Simulation summary

When a Te substitutional on O in baddeleyite-type hafnium(IV) oxide (O site type: 4 × Hf at mean 2.20 Å, spin polarization 1 μB at q = +5 and 0 μB at q = +4, metastable minimum used for q = +4) is calculated with r2SCAN (remark: it has rearranged away from the named sites; one charge is never the lowest (negative U); an unsure charge correction; this method missed its lab check), the ε(5+/4+) − Ev is 0.54 eV and the Ec − ε(5+/4+) is 4.05 eV.